First-principles data

Within HSE06 on r2SCAN+rVV10 geometries, a free-standing (011) slab of polar orthorhombic (Pca21) Hf0.5Zr0.5O2 with 8 cation layers (polarized along c, alternating planes of hafnium and zirconium, 3 oxygen per 37 Å² of each face exchanged one-to-one for NH) (remark: not checked against measurements; it may have no barrier to the lower form; sensitive to the arrangement of H; only metastable; the k-mesh can miss a band edge) is found to have an ionization energy at the positive polar face of 4.58 eV, an ionisation potential at the negatively polarised face of 5.40 eV, an electron affinity (positive polarization face) of 0.85 eV, an electron affinity E_vac − E_C on the side with negative bound polarization charge of 1.67 eV and a calculated bandgap (counting any surface states) of 3.7 eV.
an isolated slab with 2 metal-atom layers built from bulk P21/c HfO2 in the (-111) orientation (44 Å² surface cell, 4 × (one O swapped for 2 F) on each of the top and bottom faces) was studied in one-shot HSE06 on r2SCAN+rVV10 orbitals and geometries (remark: this method missed its lab check; it may have no barrier to the lower form; only metastable; the k-mesh can miss a band edge), where its average bulk-referenced IP of the two surfaces equals 10.83 eV.
a free-standing (111) slab of polar orthorhombic (Pca21) ZrO2 with 5 cation layers (c as the polar axis, biaxial strain of +3%, OH⁻/H⁺ adsorbed on the positive/negative polar surfaces, 1 each per 49 Å²) was studied in one-shot HSE06 on r2SCAN+rVV10 orbitals and geometries (remark: not checked against measurements; sensitive to the arrangement of H; the k-mesh can miss a band edge), where its ionization energy at the positive polar face equals 7.59 eV, its ionisation potential at the negatively polarised face equals 6.80 eV, its electron affinity (positive polarization face) equals 2.23 eV, its electron affinity E_vac − E_C on the side with negative bound polarization charge equals 1.44 eV and its calculated bandgap (counting any surface states) equals 5.4 eV.
Within one-shot HSE06 on r2SCAN+rVV10 orbitals and geometries, a free-standing GeO2(101) thin film (rutile, P42/mnm, 6 cation layers) (2×1 lateral supercell (A = 46 Å²), top and bottom surfaces each carrying 5 H2O) (remark: this method missed its lab check; some molecules are loosely bound and turn easily; sensitive to the arrangement of H; the k-mesh can miss a band edge) is found to have an average bulk-referenced IP of the two surfaces of 7.84 eV.
Within one-shot HSE06 on r2SCAN+rVV10 orbitals and geometries, a freestanding anatase-phase (I41/amd) TiO2 nanosheet with (101) faces and 4 cation layers (2×1 lateral supercell (A = 39 Å²), top and bottom surfaces each carrying 1 H2O) (remark: this method missed its lab check; sensitive to the arrangement of H; the k-mesh can miss a band edge) is found to have an average bulk-referenced IP of the two surfaces of 7.89 eV.
Within r2SCAN+rVV10, an isolated slab with 6 metal-atom layers built from bulk P21/c HfO2 in the (001) orientation (2×1 cell, bare, doped with 2 Al for Hf and 1 O vacancy per 53 Å² cell, dopants in the outermost cation layer) (remark: not checked against measurements; the k-mesh can miss a band edge) is found to have an ionisation potential of the dopant-side surface of 7.56 eV, an ionization energy at the surface far from the dopants of 7.17 eV, an electron affinity of the surface near the dopants of 3.61 eV, an electron affinity of the far surface of 3.22 eV and a calculated bandgap (counting any surface states) of 4.0 eV.
Within one-shot HSE06 on r2SCAN+rVV10 orbitals and geometries, an unsupported orthorhombic SnO2(110) film (α-PbO2 type, Pbcn, 3 cation layers) (Miller indices referred to a 4.7 × 5.7 × 5.2 Å cell, clean surface) (remark: not checked against measurements; the k-mesh can miss a band edge) is found to have a mean ionization potential (IP) of the top and bottom surfaces of 8.34 eV.